Calculated properties

SnGeS4, 2D form | r2SCAN | ionisation energy: 6.84 eV
SnO2, 2D form | HSE06@PBE | ionisation energy: 9.69 eV
Sn3S4Se2, 2D form, both in-plane lattice constants changed by +1.5% | HSE06@PBE | ionisation energy: 6.82 eV
GaB3N2P2, 2D form | LDA (remark: doubtful) | ionisation energy: 5.40 eV
Pt3S2Te2Se2, 2D form, both in-plane lattice constants changed by -1% | PBE0@PBE | ionisation energy: 5.69 eV
Sn2S3Se, 2D form | HSE06 | ionisation energy: 6.88 eV
Ga2Te3, 2D form | PBEsol | ionisation energy: 4.59 eV
Ge2S3Se, 2D form | HSEsol | ionisation energy: 6.40 eV